Calculated properties

BaGa₁₂O₁₉ (barium hexagallate) in P6₃mc was studied in r2SCAN, where its bulk modulus equals 186 GPa.

Within r2SCAN+rVV10, Heusler Ni2NbGa in Fm-3m is found to have a bulk modulus of 209 GPa.

Within r2SCAN, TiTaSnC in P63mc is found to have a bulk modulus of 167 GPa.

Hf4C3 in R-3m was studied in r2SCAN, where its bulk modulus equals 183 GPa.

KCaI3 in Cmcm was studied in r2SCAN, where its bulk modulus equals 17 GPa.

wurtz-stannite Ag₂CdSiS₄ was studied in r2SCAN, where its bulk modulus equals 61 GPa.

Within r2SCAN+rVV10, CaNdTe₂ in P4/mmm is found to have a bulk modulus of 54 GPa.

Cu₁₆Zn₈Sn₇WS₃₂ in I4̄ was studied in r2SCAN, where its bulk modulus equals 78 GPa.